1. C-type yttria, Ca_Y-Ge_Y associate, charge +2, spin 1, on the Y site with 6 O at a mean 2.28 Å and the Y site with 6 O at a mean 2.28 Å, about C1 symmetry, nucleus: Ge with 4 O at 1.78 to 1.80 Å, part of the defect, 2.91 Å from the atom with the most spin: HSE06 (remark: the isotropic part lacks core polarization) principal ⁷³Ge hyperfine value (smallest in size) 0.94 MHz, principal ⁷³Ge hyperfine value (middle in size) 1.01 MHz, principal ⁷³Ge hyperfine value (largest in size) 1.02 MHz